bare InP(110), surface In atom (bonded to 3 P, and to 2 F of the adsorbate; 2.4 Å below the adsorbate-free surface's top heavy atom) beside reacted ClF3 (split into Cl (on In and P), 2 × F (on In) and F (on P)), coverage 0.68 per nm²; r²SCAN+rVV10 (remark: other products may be lower); shortest In-P bond distance 2.54 Å; longest In–P bond length 2.57 Å; shortest In–F bond length to the adsorbate 2.15 Å; longest In–F bond length to the adsorbate 2.20 Å